Calculated properties

LuTaO₄ (P4̄m2)
functional: PBEsol
density ρ: 10.72 g/cm^3
mean nearest-neighbour distance: 2.067 Å
lattice parameter a: 3.528 Å
cell parameter along the c axis: 5.226 Å
mean distance between the lutetium site and the 4 closest atoms: 2.124 Å
experimental value: LuTaO4 (phase not stated): density = 9.75 g/cm³